[DSH] C4H10N4Se2 (space group P21/c): calculated Eg = 4.89 eV
[HSE06 hybrid DFT] Pt10FeNi (space group P2/m) (remark: not the ground state): calculated Eg = 0.00 eV